DFT results

* Au3Rb3Sb2(0001) surface [R-3m], top layer half a plane of Rb, then Sb: r2SCAN+rVV10 surface relaxation Δz of the outer Rb atoms (relative to the slab center, outward positive) -0.85 angstrom
* GeV4S8 [F-43m], (100) surface, ending in 2 S over 2 S and 2 V, from the bulk band edges: HSE06 hybrid DFT ionization potential 6.0 eV
* Cl7Mo3S [P3m1]: r2SCAN+U+rVV10 net magnetic moment μ 0.3 μB/atom
* Ga3LaSr(010) surface [Cmcm], top layer Sr, then Ga: r2SCAN meta-GGA tensile surface stress τ averaged over in-plane directions 0.8 N/m
* BaIrO6Sb(10-10) surface [P312], top layer BaO2, then Ir, from the bulk band edges: HSE06 hybrid DFT E_vac − E_CBM 2.8 eV
* Ba2Nb2TeO10 [Pbca], Ba migration by the interstitial mechanism, charge: 2, path: the easiest: r2SCAN on a learned potential's paths migration energy ΔE_m 1.33 eV
* cubic hafnium pyrovanadate [Pa-3], Nb-on-Hf substitution (Nb_{Hf}): HSE06 hybrid DFT ε(0/+1) − E_v 3.27 eV, E_c − ε(0/+1) 0.87 eV
* SrAl4O7 [C2/c], (001) surface, ending in O over O and O, from the bulk band edges: HSE06 hybrid DFT E_vac − E_CBM 1.6 eV